gas-phase reaction Sc(iPr)3 → ScH(iPr)2 + propene by PBE0-D3(BJ) (remark: not checked against measurements) => enthalpy change of the reaction at 298 K 108.7 kJ/mol, entropy change of the reaction at 298 K and 1 bar 158 J/(mol K)